Computed values

HSE06 on r²SCAN geometries predicts that an O atom (bonded to 2 In and 1 Ga; 3.93 Å from the defect) at an O vacancy holding two H (charge 0; as two H on metals; the missing O was bonded to 1 Ga and 2 Zn; nearest metals Zn at 1.5 Å, Zn at 2.7 Å, Zn at 2.8 Å, Zn at 3.5 Å and Ga at 3.5 Å) in amorphous InGaZnO4 (remark: such values missed their lab check; a learned potential made the glass; the structure isn't a minimum in HSE06; includes a lasting rearrangement of the glass) has a quadrupole coupling C_Q of ¹⁷O of 5.52 MHz.